Calculated properties

Si(OH)3-NHSiF3 + H3PO4 reaction in water (Si–N bond breaking, silicon nitride cluster model), with 3 extra explicit water molecules and 1 M etchant, via an associative route / LC-ωPBE-D3(BJ)/SMD//B3LYP-D4 (remark: this method missed its lab check; the change with temperature is unreliable; ωB97M-V's Si-N barriers are far below those from measured etch rates) / log10 of the Eyring rate per bond in s⁻¹ (80 °C, 1 mol/L of etchant) 1.4 / log10 of the Eyring rate per bond in s⁻¹ (160 °C, 1 mol/L of etchant) 1.4
Si30C10O55H30 supercell representing OSG (SiCOH) with 1 terminal methyl per 3 Si, one triplet O2 molecule / PBE0-D3(BJ) on r²SCAN+rVV10 geometries (remark: not checked against measurements; the glass is a bond-switching model; the search can miss sites where the gas takes an electron or reacts) / solution energy at the lowest site (from the free gas, negative if bound, median over 5 cells) -0.19 eV
the gas-phase reaction WF6 + HOSiH2OSiH2OH → W(OSiH2OSiH2OH)F5 + HF, second reactant: a molecular model of a pair of neighbouring silanols; surface modeled: silica / transition-state theory with Eckart tunneling on PW6B95-D3(BJ)//ωB97X-D3(BJ) (remark: not checked against measurements; a proton relay through the neighboring OH wasn't searched, and can be far lower) / log10 of the rate constant in cm³ molecule⁻¹ s⁻¹ (100 °C, high-pressure limit) -22.3 / log10 of the rate constant in cm³ molecule⁻¹ s⁻¹ (200 °C, high-pressure limit) -20.9 / log10 of the rate constant in cm³ molecule⁻¹ s⁻¹ (300 °C, high-pressure limit) -19.9 / log10 of the rate constant in cm³ molecule⁻¹ s⁻¹ (400 °C, high-pressure limit) -19.3
adsorbate-free amorphous HfO2, reaction MoO2Cl2 → MoO2Cl* + Cl*, 1.19 nm² periodic slab model / r²SCAN+rVV10 (remark: not checked against measurements; one patch of a glass that a learned potential made; the path is probably at a poor site) / reaction energy (from the separated reactants to the adsorbed products) -2.87 eV
SiH2CH3* → SiHCH3* + H* on the Si-terminated C54-TiSi2(111) surface / optB88-vdW//rev-vdW-DF2 (remark: the same calculation in rev-vdW-DF2 missed its lab check) / activation barrier from the adsorbed reactant 0.35 eV
amorphous indium gallium zinc oxide with an atomic ratio of In:Ga:Zn = 2:1:1, In atom (bonded to 6 O at 2.10 to 2.37 Å), quenched sample no. 5, free of defects / r²SCAN with semicore states (remark: such values missed their lab check, which had only other elements; a learned potential made the glass) / quadrupole coupling C_Q of ¹¹⁵In -232 MHz
NbC [Fm-3m], H migration by the interstitial mechanism, no tunneling / r²SCAN+rVV10 + harmonic transition-state theory on rescaled r²SCAN geometries and vibrations (remark: not checked against measurements; the barrier differs much at the rougher settings that chose the path; most of the impurity would be trapped at vacancies, so a measured diffusivity would be lower) / log10 of the diffusivity in m²/s (100 °C) -12.2 / log10 of the diffusivity in m²/s (400 °C) -9.6 / log10 of the diffusivity in m²/s (800 °C) -8.3 / activation energy of diffusion (Arrhenius slope at 400 °C) 0.46 eV / log10 of the diffusion prefactor D0 in m²/s (400 °C) -6.2
N dangling bond bonded to two Si, close to the interface of Si2N2O on (001) Si, 0.9 Å into the amorphous Si2N2O from interface 1, total charge 0, reaction: N-H → bare N + H in a nearby bond / HISS + transition-state theory with a kT/h prefactor (remark: one path at one site in one model; the bonds that change differ from those named; not checked against measurements) / log10 of the zero-point-corrected forward rate per second (at 125 °C) -21.3 / log10 of the zero-point-corrected forward rate per second (at 400 °C) -7.1
bare Cu(111) surface, methoxo(methyl)bis(methylcyclopentadienyl)hafnium adsorbed on a full inhibitor layer of butanethiol (bound by BuSH → C4H9S* + ½ H2; 6.1 per nm²), 1.48 nm² periodic slab model / transition-state theory on optB88-vdW//r²SCAN+rVV10 (remark: not checked against measurements; with estimated vibrations) / log10 of the rate constant of molecular desorption in s⁻¹ (150 °C) 10.8 / log10 of the rate constant of molecular desorption in s⁻¹ (250 °C) 12.4
isolated neutral V–I diatomic system, lowest state found, referenced to the free atoms / scalar-relativistic Hartree-Fock (remark: not checked against measurements) / interaction energy (1.3 Å apart) 55.75 eV / interaction energy (1.4 Å apart) 38.60 eV / interaction energy (1.5 Å apart) 26.77 eV / interaction energy (1.6 Å apart) 18.14 eV / interaction energy (1.8 Å apart) 7.564 eV / interaction energy (2 Å apart) 2.133 eV
Co(C3H4N2)(H2O)5²⁺ (aq), octahedral, quartet, ligand bound by 1 ring N, protonated at ring N; ligand, in any protonation state: pyrazole / ωB97M-V/SMD//B3LYP-D4 with no outer waters / HOMO energy -9.788 eV / LUMO energy (may be a diffuse state) 0.371 eV / continuum solvation energy -862.3 kJ/mol / dipole moment (about the center of mass) 12.61 D
[MnCl3(OH)]²⁻(aq), tetrahedral, sextet / B3LYP-D4/C-PCM with no outer waters / bond length from Mn to Cl 2.422 Å / bond length from Mn to hydroxide 2.009 Å
W(110) with 3.5 F per nm² on its terrace, etch step *WF3 + *F → WF4(g) (the W is an adatom, and takes F from the terrace), 1.13 nm² cell / transition-state theory on r²SCAN+rVV10 (remark: not checked against measurements; the products lie above the transition state) / log10 of the rate constant of crossing the barrier in s⁻¹ (25 °C) -4.3 / log10 of the rate constant of crossing the barrier in s⁻¹ (250 °C) 3.1 / log10 of the rate constant of crossing the barrier in s⁻¹ (600 °C) 7.0
amorphous indium gallium zinc oxide with an atomic ratio of In:Ga:Zn = 3:1:1, O atom (bonded to 4 In; 2.83 Å from the defect) at an O vacancy (charge 0; the missing O was bonded to 3 In; nearest metals In at 1.7 Å, In at 2.0 Å, In at 2.6 Å, Zn at 3.3 Å and In at 3.6 Å) / DFT (r2SCAN) (remark: not checked against measurements; a learned potential made the glass; with the core hole its sign may differ) / initial-state O 1s binding-energy shift (relative to its element's mean in the defect-free film) 0.37 eV / initial-state O 1s binding-energy shift (relative to the same atom without the defect) 0.19 eV
the reaction Ru(PF3)* → Ru* + PF3* on Ru/Si-terminated CsCl-type RuSi(110) / harmonic transition-state theory on rev-vdW-DF2 (remark: this method missed its lab check on barriers; the saddle has no imaginary mode on a rigid slab; the surface itself rearranges; an earlier saddle may be higher) / log10 of the forward rate constant in s⁻¹ (200 °C) 1.3 / log10 of the forward rate constant in s⁻¹ (300 °C) 3.2 / log10 of the forward rate constant in s⁻¹ (400 °C) 4.5 / log10 of the backward rate constant in s⁻¹ (300 °C, per site at unit coverages) 4.2
gas-phase ion-pair formation e⁻ + MeSO3H → CH3SO3⁺ (rearranged) + H⁻ + e⁻, parent molecule: methanesulfonic acid / B2GP-PLYP-D3(BJ)//ωB97X-D3(BJ) (remark: not checked against measurements) / thermochemical threshold energy at 0 K 12.52 eV
amorphous InGaZnO4 of low density (5.53 g/cm³), In atom (bonded to 5 O at 2.06 to 2.24 Å), defect-free, quenched sample 6 / LAK on r²SCAN geometries (remark: such values missed their lab check, which had only other elements; a learned potential made the glass) / quadrupole coupling C_Q of ¹¹⁵In 174 MHz
dehydrated a-SiO2 surface carrying free OH groups (1.4 per nm²) alongside strained, exposed Si atoms, C atom (in C5H9O2; bonded to 3 H and C; one of 3 alike) of reacted tBuCOOH (split into C5H9O2 (on Si) and H (on O)), surface coverage 0.69 nm⁻² / HSE06 ΔSCF on r²SCAN+rVV10 geometries (remark: its lab check passed, but had no case like this; one small patch, and a learned potential made the glass; the surface is metastable, as it has a lower form; other products may be lower) / core-level C 1s binding energy (from the vacuum level of the adsorbate-free surface, calibrated to one measured line) 290.75 eV
gaseous Ir(allyl)2, name: bis(allyl)iridium / B2GP-PLYP-D3(BJ)//ωB97X-D3(BJ) (remark: not checked against measurements) / vertical ionization energy 7.47 eV / adiabatic ionization energy 6.58 eV / vertical electron affinity 1.30 eV / adiabatic electron affinity 1.54 eV / anion vertical detachment energy 1.69 eV
Al7ScN8 [Cm], substitutional molybdenum impurity at the scandium site, ordered alloy / DFT (r2SCAN) (remark: the spin is unsure) / local moment on the Mo atom (charge +1, in its PAW sphere) 1.59 μB / local moment on the Mo atom (charge -2, in its PAW sphere) 3.07 μB
unsupported (110) nanosheet comprising 8 cationic layers of m-ZrO2 (P21/c), with 1 adsorbed HCl per face in a 39 Å² surface unit cell / r²SCAN+rVV10 (remark: not checked against measurements) / mean bond length in cation layer 1 (counted from the surface, mean of both faces) 2.137 Å / mean bond length in cation layer 2 (counted from the surface, mean of both faces) 2.144 Å / mean bond length in cation layer 3 (counted from the surface, mean of both faces) 2.137 Å / mean bond length in cation layer 4 (counted from the surface, mean of both faces) 2.142 Å
bare W(110) versus amorphous SiO2 with 4.1 OH per nm², initial uptake of HfCl4 with no inhibitor, precursor at 10 Pa / transition-state theory on rev-vdW-DF2//r²SCAN+rVV10 (no better than guessing on published processes) (remark: this method missed its lab check on sticking probabilities; first steps on ideal surfaces, not a film's selectivity; one patch of a glass that a learned potential made; the slab has a lower form; this approach missed its lab check on selectivity; uptake on W(110) may be too high) / log10 of the uptake rate on W(110) over that on SiO2 (150 °C) 0.1 / log10 of the uptake rate on W(110) over that on SiO2 (250 °C) 0.4 / log10 of the uptake rate on W(110) over that on SiO2 (350 °C) 1.0
the aqueous cleavage of the Si-Si bond of Si(SiH3)2(OH)-SiH3 (a cluster model of silicon) by water, 4 further explicit waters, in pure water, associative path / ωB97M-V/SMD//B3LYP-D4 (remark: this method missed its lab check) / Gibbs energy of the product complex relative to the separated reactants (25 °C) -72.7 kJ/mol
gaseous CoMe2, name: dimethylcobalt / ωB97M-V without VV10//ωB97X-D3(BJ) (remark: not checked against measurements) / mean static electronic polarizability 9.03 Å³
gas-phase dissociation NbF5(OH2)⁺ (rearranged) → NbF5⁺ + H2O / ωB97M-V//ωB97X-D3(BJ) (remark: not checked against measurements) / dissociation energy at 0 K 2.32 eV
gas-phase reaction Sc(MeCp)3 → ScH(MeCp)2 + cyclo[C(CH2)CHCHCHCH] / optB88-vdW//PBE0-D3(BJ) (remark: not checked against measurements) / reaction enthalpy at 298 K 214.6 kJ/mol
Si3N4 (silicon nitride) [P6_3/m], isostructural with β-Si3N4, shear plane (0001), shear direction [-12-10], remaining stresses relaxed / DFT (r2SCAN) / shear modulus (at small strain) 110 GPa
dissociative electron attachment to gas-phase W(CO)(N2) producing W(N2)⁻ and CO / CCSD(T)//ωB97X-D3(BJ) (remark: not checked against measurements; a ground state's spin is unsure) / thermochemical threshold energy at 0 K 0.14 eV
La-substituted Al0.83Sc0.17N in the rocksalt structure (La cation-site fraction 4.17%), zero pressure, one Al38Sc8La2N48 SQS / HSE06 on r²SCAN+rVV10 geometries (remark: not checked against measurements) / highest filled level relative to the wurtzite phase's (aligned at the anions) 1.06 eV / lowest empty level relative to the wurtzite phase's (aligned at the anions) -0.49 eV
the aqueous oxidation of the Ge-H bond of GeH(GeH3)2-H (a cluster model of germanium) by HO2⁻, no further explicit waters, etchant at 1 mol/L, one-step oxidation / PBE0-D3(BJ)/SMD//B3LYP-D4 (remark: this method missed its lab check; the change with temperature is unreliable; B3LYP-D4 and ωB97M-V disagree, so the saddle may be misplaced; with so few waters the separated reactants lie too high, so the etchant seems too reactive; ωB97M-V's barriers for Ge and SiGe are far above those from measured etch rates) / log10 of the Eyring rate per bond in s⁻¹ (80 °C, 1 mol/L of etchant) -0.5
isolated neutral Ne–Sn diatomic system, lowest-lying state found, rV(r)/(Z_1Z_2) in atomic units / scalar-relativistic r²SCAN (remark: not checked against measurements) / screening function (1.8 Å apart) 0.000629 / screening function (2 Å apart) 0.000306 / screening function (2.2 Å apart) 0.000143 / screening function (2.4 Å apart) 6.11e-05 / screening function (2.6 Å apart) 2.04e-05 / screening function (2.8 Å apart) 1.51e-06
near-interface Ga vacancy in an a-HfO2/a-InGa3Zn2O8 stack, depth in a-InGa3Zn2O8 = 3.0 Å, relative to interface 1 / DFT (r2SCAN) (remark: one site in one model; shallow levels aren't counted; the defect moves or rebonds away from this site; includes a wider rearrangement of the stack) / stable charge with the Fermi level at the VBM of amorphous InGa3Zn2O8 2 e / stable charge with the Fermi level at the CBM of amorphous InGa3Zn2O8 -3 e